Compound & Case & Functional & Remark & Result \\
\hline
alpha-quartz silica & P$_{Si}$-S$_{O}$, spin-1/2 center with charge 0 and roughly C1 symmetry & DD-PBE0 on HSE06 geometries & this charge is never the stable one & integrated spin density summed over all O sites 0.23 electrons; integrated spin density summed over all P sites 0.40 electrons; integrated spin density summed over all S sites 0.35 electrons; integrated spin density summed over all Si sites 0.01 electrons \\
(111) surface of silicon with one H atop every top-layer Si atom & etch step (*Si)SiI3 + I(g) → *Si• + SiI4(g) (I• breaking the last Si-Si back bond; once the site has reacted with 2 HI), in-plane supercell area: 1.15 nm2 & r2SCAN+rVV10 & not checked against measurements; other bonds change too; without the halogen atom's spin-orbit coupling & reaction energy ΔE = E(separated products) − E(separated reactants) -1.58 eV \\
bare monoclinic HfO2(-111) & C atom (in C11H10Co2O5; bonded to 2 C and 2 Co) of the adsorbed product of the step CCTBA → CO* + C11H10Co2O5* (CCTBA dissociates at its Co-C bond), coverage 0.76 per nm² & r2SCAN+rVV10 & the product may have lower forms & shortest C–C bond length 1.34 angstrom; C-C bond length (max) 1.50 angstrom; min. C-Co bond distance 1.94 angstrom; largest bonded C–Co distance 1.99 angstrom; z coordinate relative to the highest non-hydrogen atom of the slab without adsorbate 3.2 angstrom \\
single Zr adatom at an A step (with a square microfacet) of Os(0001) & - & r2SCAN+rVV10 & - & energy at the lower step edge relative to the terrace -1.426 eV \\